We ran HSE06 on r2SCAN geometries on the metal with the most spin at an O vacancy holding one H (charge 0; with one electron trapped on metals) in low-density a-InGaZnO₄ (ρ = 5.53 g/cm³) (remark: not checked against measurements; a learned potential made the glass; this method's Ga and In couplings were 30 to 70% too small in two measured radicals; the isotropic part lacks core polarization; such forms are almost never the stable ones; most sites may ionize in a larger cell; some sites aren't minima in HSE06) and found that its ¹¹⁵In isotropic hyperfine interaction, mean over 21 In sites is 5100 MHz, its ¹¹⁵In isotropic hyperfine parameter a_iso (lower end of the range over 21 sites where that metal is In) is 2587 MHz, its isotropic hyperfine coupling constant (hfcc) of indium-115, maximum for the 21 sites in which that atom is indium is 8928 MHz, its 1σ scatter of the indium-115 isotropic hyperfine interaction over 21 sites where that metal is In is 1642 MHz and its Fermi contact term for ¹¹⁵In, mean over the 8 sites bonded to 4 O is 4772 MHz.
When the metal with the most spin at an O vacancy holding one H (charge 0; with one electron trapped on metals) in amorphous In-Zn-O with In:Zn = 2:1 is calculated with r²SCAN (remark: not checked against measurements; a learned potential made the glass; this method's Ga and In couplings were 30 to 70% too small in two measured radicals; the isotropic part lacks core polarization; such forms are almost never the stable ones; most sites may ionize in a larger cell; some sites aren't minima in HSE06; some sites ionize in HSE06; some sites have a separate and much higher structure than the next lower charge's), the ¹¹⁵In isotropic hyperfine interaction, mean over 11 In sites is 2700 MHz, the ¹¹⁵In isotropic hyperfine parameter a_iso (lower end of the range over 11 sites where that metal is In) is 943 MHz, the isotropic hyperfine coupling constant (hfcc) of indium-115, maximum for the 11 sites in which that atom is indium is 4839 MHz, the 1σ scatter of the indium-115 isotropic hyperfine interaction over 11 sites where that metal is In is 1264 MHz, the Fermi contact term for ¹¹⁵In, mean over the 3 sites bonded to 3 O is 2704 MHz and the Fermi contact term for ¹¹⁵In, mean over the 6 sites bonded to 4 O is 2632 MHz.